r2SCAN+rVV10 predicts that F-43m AlAs(110) on Pnma Nd2S3(101) has an interface separation energy of 0.78 J/m^2, a minimum distance across the interface d_min of 2.30 angstrom and a dipole potential step across the interface of 0.80 eV.
r2SCAN+rVV10 with HSE06 band edges predicts that Ge2ON2(110) (Cmc21) with a Sb2S3(100) (Pnma) overlayer has a barrier height for holes going from Sb2S3 to Ge2ON2 of 1.94 eV and a barrier height for electrons going from Ge2ON2 to Sb2S3 of -0.74 eV.
r2SCAN+rVV10 predicts that I4/mcm Mo5Si3(100) on Fd-3m ZnAl2S4(100) (remark: this method failed a lab check: work of separation) has an interface separation energy of 2.09 J/m^2.
r2SCAN gives the SiGe(100)/RuO2 interface an areal energy density of the interface of -3.57 J/m^2.
r2SCAN with hybrid band edges predicts that amorphous Ca0.6Hf0.4O1.4 on monolayer MoTe2 (remark: a learned potential made the glass; this method failed its lab check) has a barrier height for electrons going from MoTe2 to Ca0.6Hf0.4O1.4 of 2.956 eV and a barrier height for holes going from MoTe2 to Ca0.6Hf0.4O1.4 of 1.628 eV.
r2SCAN+rVV10 predicts that the Nb3Au(100) (Pm-3n)/HfZrO4(001) (P-1) [baddeleyite (001)] interface (remark: this method failed a lab check: work of separation) has an interface separation energy of 2.72 J/m^2.
r2SCAN+rVV10 predicts that the Ba3MgNb2O9(11-20) (P-3m1)/GaAs(110) (F-43m) interface has an interface separation energy of 0.95 J/m^2, a minimum distance across the interface d_min of 1.95 angstrom and a dipole potential step across the interface of -1.55 eV.
r2SCAN+rVV10 gives the ThP(100) (Fm-3m)/HfPdSn(100) (F-43m) interface (remark: this method failed a lab check: work of separation) an interface separation energy of 1.66 J/m^2.
r2SCAN predicts that B substituting for Si at the NiSi2(110)/Si(110) interface (areal density 1.59 × 10¹⁴ cm⁻²) (remark: a nearly equal site gives another shift; an idealized interface; this method failed its lab check) has an E(Si site, interior of Si) − E(main interface site) of 0.63 eV, a substitutional impurity energy in the fifth atomic plane of silicon, referenced to the principal interfacial site of 0.47 eV, a site energy when replacing a host atom in the third silicon atomic layer, with the main interface site taken as zero of 0.21 eV, an energy at the substitutional site in the second Si atomic layer relative to the main interface site of 0.00 eV, a relative energy when substituting for Si in the first Si atomic layer (main interface site = 0) of 0.01 eV and a substitutional impurity energy on the silicon site in the bulk region of NiSi2, referenced to the principal interface site of 1.18 eV.
r2SCAN with HSE06 band edges gives La3Sn7 on InP(001) (remark: this method failed its lab check) an n-type SBH of -0.21 eV and a p-type SBH of 1.55 eV.
r2SCAN+rVV10 predicts that Au(001) on Si2N2O(110) (sinoite structure) (remark: this method failed its lab check) has a work of interfacial separation per unit area of 1.31 J/m^2, an adhesion energy Wad (capped at twice the metal's surface energy) of 1.31 J/m^2 and an equilibrium wetting angle θeq of 94 degrees.
r2SCAN+rVV10 predicts that I41/amd YSi2(001) on Pm-3m CsCl(110) (remark: this method failed a lab check: work of separation) has an interface separation energy of 0.28 J/m^2.
r2SCAN+rVV10 predicts that the Ba2ZnBi2(010) (Ibam)/KHgF3(100) (Pm-3m) interface has an interface separation energy of 2.63 J/m^2, a minimum distance across the interface d_min of 2.42 angstrom and a dipole potential step across the interface of -1.29 eV.
r2SCAN+rVV10 with HSE06 band edges predicts that the Ti(11-20)/single-layer TiS3 junction (remark: the sheet didn't stay whole; this method failed a lab check: a barrier's change between two contacts, against spectra) has an n-type SBH of -0.016 eV and a p-type SBH of 1.131 eV.
r2SCAN+rVV10 predicts that P3121 Te(10-10) on P63mc KSnAs(10-10) has an interface separation energy of 0.49 J/m^2, a minimum distance across the interface d_min of 2.68 angstrom and a dipole potential step across the interface of 1.35 eV.
r2SCAN+rVV10 predicts that the PtSi(101) (Pnma)/Ag2SiO3(010) (P212121) interface (remark: this method failed a lab check: work of separation) has an interface separation energy of 2.00 J/m^2.